Simulation summary

* Ag2SnTe2S [Cmc21]: r²SCAN+rVV10 electron density of states mass 0.079 m_e, effective density of conduction states at 300 K 5.6e+17 per cm³, distance to the next conduction band 0.77 eV, hole mass 1.1 m_e, hole density of states mass 1.6 m_e, effective density of valence states at 300 K 5.1e+19 per cm³
* AgNiInF6 [P-31c]: r²SCAN+U electron density of states mass 0.52 m_e, effective density of conduction states at 300 K 9.4e+18 per cm³, distance to the next conduction band of its spin 1.30 eV, hole mass 9.2 m_e, hole density of states mass 20 m_e, effective density of valence states at 300 K 2.2e+21 per cm³
* MnTa4Se8 [F-43m]: r2SCAN electron density of states mass 3.1 m_e, effective density of conduction states at 300 K 1.4e+20 per cm³, distance to the next conduction band of its spin 0.00 eV, hole mass 3.6 m_e, hole density of states mass 8.8 m_e, effective density of valence states at 300 K 6.6e+20 per cm³
* BiAuTe2 [R-3m]: r²SCAN+rVV10 electron density of states mass 1.0 m_e, effective density of conduction states at 300 K 2.7e+19 per cm³, distance to the next conduction band 0.73 eV, hole mass 0.66 m_e, hole density of states mass 3.3 m_e, effective density of valence states at 300 K 1.5e+20 per cm³
* Cs2LaPrSe4 [P2/m]: r²SCAN+rVV10 electron density of states mass 1.0 m_e, effective density of conduction states at 300 K 2.5e+19 per cm³, distance to the next conduction band 0.02 eV, hole mass 0.97 m_e, hole density of states mass 1.8 m_e, effective density of valence states at 300 K 6.2e+19 per cm³
* Ag2FeGaO4 [P-3m1]: r²SCAN+U electron density of states mass 0.48 m_e, effective density of conduction states at 300 K 8.4e+18 per cm³, distance to the next conduction band of its spin 0.37 eV, hole mass 3.8 m_e, hole density of states mass 8.2 m_e, effective density of valence states at 300 K 5.9e+20 per cm³
* Cs2Hf(BO3)2 [R-3m]: r²SCAN+rVV10 electron density of states mass 0.88 m_e, effective density of conduction states at 300 K 2.1e+19 per cm³, distance to the next conduction band 0.57 eV, hole mass 1.9 m_e, hole density of states mass 3.6 m_e, effective density of valence states at 300 K 1.7e+20 per cm³
* Ba2SrAs2 [P21/c]: r²SCAN+rVV10 electron density of states mass 1.9 m_e, effective density of conduction states at 300 K 6.5e+19 per cm³, distance to the next conduction band 0.00 eV, hole mass 1.8 m_e, hole density of states mass 1.9 m_e, effective density of valence states at 300 K 6.8e+19 per cm³
* SrBiF5 [C2/c]: r2SCAN electron density of states mass 3.0 m_e, effective density of conduction states at 300 K 1.3e+20 per cm³, distance to the next conduction band 0.15 eV, hole mass 2.4 m_e, hole density of states mass 4.3 m_e, effective density of valence states at 300 K 2.3e+20 per cm³
* C20H32MnN6O12 [P-1]: r²SCAN+rVV10 electron density of states mass 8.5 m_e, effective density of conduction states at 300 K 6.2e+20 per cm³, distance to the next conduction band of its spin 0.00 eV, distance to the conduction bottom of the other spin 0.02 eV, hole mass 27 m_e, hole density of states mass 9.2 m_e
* vanadium sesquioxide [Pbca]: r²SCAN+U electron density of states mass 9.2 m_e, effective density of conduction states at 300 K 7e+20 per cm³, distance to the next conduction band of its spin 0.00 eV, hole mass 7.3 m_e, hole density of states mass 8.5 m_e, effective density of valence states at 300 K 6.3e+20 per cm³
* Tl2PbIn2Br6 [C2/m]: r²SCAN+rVV10 electron density of states mass 0.38 m_e, effective density of conduction states at 300 K 5.8e+18 per cm³, distance to the next conduction band 0.53 eV, hole mass 0.62 m_e, hole density of states mass 1.0 m_e, effective density of valence states at 300 K 2.5e+19 per cm³
* C15H12FN3O2 [P-1]: r²SCAN+rVV10 electron density of states mass 7.6 m_e, effective density of conduction states at 300 K 5.3e+20 per cm³, distance to the next conduction band 0.05 eV, hole mass 13 m_e, hole density of states mass 8.2 m_e, effective density of valence states at 300 K 5.9e+20 per cm³
* C2H8Cl2MnN4O2 [Iba2]: r²SCAN+rVV10 electron density of states mass 20 m_e, effective density of conduction states at 300 K 2.3e+21 per cm³, distance to the next conduction band of its spin 0.08 eV, hole mass 9.7 m_e, hole density of states mass 13 m_e, effective density of valence states at 300 K 1.1e+21 per cm³
* Ca2PbFeCl8 [P2/m]: r²SCAN+U+rVV10 electron density of states mass 19 m_e, effective density of conduction states at 300 K 2e+21 per cm³, distance to the next conduction band of its spin 0.27 eV, hole mass 32 m_e, hole density of states mass 13 m_e, effective density of valence states at 300 K 1.2e+21 per cm³
* SrSi2B2O8 [Pnma]: r2SCAN electron density of states mass 0.53 m_e, effective density of conduction states at 300 K 9.6e+18 per cm³, distance to the next conduction band 1.25 eV, hole mass 18 m_e, hole density of states mass 20 m_e, effective density of valence states at 300 K 2.3e+21 per cm³
* MgCd2ZnTe4 [I-4]: r²SCAN+rVV10 electron density of states mass 0.13 m_e, effective density of conduction states at 300 K 1.2e+18 per cm³, distance to the next conduction band 1.01 eV, hole mass 0.66 m_e, hole density of states mass 1.8 m_e, effective density of valence states at 300 K 5.9e+19 per cm³
* NaLi2BiBr6 [R3]: r²SCAN+rVV10 electron density of states mass 1.2 m_e, effective density of conduction states at 300 K 3.3e+19 per cm³, distance to the next conduction band 0.33 eV, hole mass 2.1 m_e, hole density of states mass 5.8 m_e, effective density of valence states at 300 K 3.5e+20 per cm³
* RbFeTiS3 [Cmcm]: r2SCAN electron density of states mass 3.2 m_e, effective density of conduction states at 300 K 1.4e+20 per cm³, distance to the next conduction band of its spin 0.00 eV, hole mass 1.3 m_e, hole density of states mass 5.0 m_e, effective density of valence states at 300 K 2.8e+20 per cm³
* MgGa2F6 [C2/c]: r2SCAN electron density of states mass 0.75 m_e, effective density of conduction states at 300 K 1.6e+19 per cm³, distance to the next conduction band 1.13 eV, hole mass 1.8 m_e, hole density of states mass 3.7 m_e, effective density of valence states at 300 K 1.8e+20 per cm³
* ZnBeS2 [P-4m2]: r2SCAN electron density of states mass 0.80 m_e, effective density of conduction states at 300 K 1.8e+19 per cm³, distance to the next conduction band 0.00 eV, hole mass 0.66 m_e, hole density of states mass 1.4 m_e, effective density of valence states at 300 K 4.3e+19 per cm³
* SrSiF [R-3m]: r2SCAN electron density of states mass 1.7 m_e, effective density of conduction states at 300 K 5.4e+19 per cm³, distance to the next conduction band 0.64 eV, hole mass 1.8 m_e, hole density of states mass 6.2 m_e, effective density of valence states at 300 K 3.9e+20 per cm³
* Sr2NiRhO6 [P21/c]: r²SCAN+U electron density of states mass 8.3 m_e, effective density of conduction states at 300 K 6e+20 per cm³, distance to the next conduction band of its spin 0.00 eV, hole mass 3.9 m_e, hole density of states mass 7.9 m_e, effective density of valence states at 300 K 5.6e+20 per cm³
* K3Au3Sb2 [R-3m]: r²SCAN+rVV10 electron density of states mass 0.43 m_e, effective density of conduction states at 300 K 7.1e+18 per cm³, distance to the next conduction band 0.79 eV, hole mass 0.53 m_e, hole density of states mass 2.0 m_e, effective density of valence states at 300 K 7.3e+19 per cm³
* Ra2YMoO6 [Immm]: r²SCAN+U electron density of states mass 1.2 m_e, effective density of conduction states at 300 K 3.5e+19 per cm³, distance to the next conduction band of its spin 0.47 eV, hole mass 3.6 m_e, hole density of states mass 4.7 m_e, effective density of valence states at 300 K 2.5e+20 per cm³
* Li3Hg2SbO6 [C2/m]: r2SCAN electron density of states mass 0.34 m_e, effective density of conduction states at 300 K 5e+18 per cm³, distance to the next conduction band 3.57 eV, hole mass 1.5 m_e, hole density of states mass 2.4 m_e, effective density of valence states at 300 K 9.5e+19 per cm³
* Ba3Ga2O6 [I4/mmm]: r2SCAN electron density of states mass 0.46 m_e, effective density of conduction states at 300 K 7.7e+18 per cm³, distance to the next conduction band 1.18 eV, hole mass 1.5 m_e, hole density of states mass 2.7 m_e, effective density of valence states at 300 K 1.1e+20 per cm³
* LiBeP [P4/nmm]: r2SCAN electron density of states mass 0.43 m_e, effective density of conduction states at 300 K 7.2e+18 per cm³, distance to the next conduction band 1.18 eV, hole mass 0.39 m_e, hole density of states mass 2.2 m_e, effective density of valence states at 300 K 8e+19 per cm³
* C8HKN4O2 [P21/c]: r²SCAN+rVV10 electron density of states mass 4.7 m_e, effective density of conduction states at 300 K 2.6e+20 per cm³, distance to the next conduction band 0.00 eV, hole mass 6.5 m_e, hole density of states mass 5.4 m_e, effective density of valence states at 300 K 3.1e+20 per cm³
* C19H11Cl2MnN3 [P-1]: r²SCAN+rVV10 electron density of states mass 3.8 m_e, effective density of conduction states at 300 K 1.8e+20 per cm³, distance to the next conduction band of its spin 0.14 eV, distance to the conduction bottom of the other spin 0.09 eV, hole density of states mass 10 m_e, effective density of valence states at 300 K 8.4e+20 per cm³
* Ag8Se6S [Pm-3]: r²SCAN+rVV10 electron density of states mass 0.39 m_e, effective density of conduction states at 300 K 6.2e+18 per cm³, distance to the next conduction band 1.49 eV, hole mass 0.51 m_e, hole density of states mass 2.2 m_e, effective density of valence states at 300 K 8.4e+19 per cm³
* Ga5O7(OH) [P63mc]: r2SCAN electron density of states mass 0.27 m_e, effective density of conduction states at 300 K 3.6e+18 per cm³, distance to the next conduction band 1.93 eV, hole mass 4.5 m_e, hole density of states mass 7.1 m_e, effective density of valence states at 300 K 4.7e+20 per cm³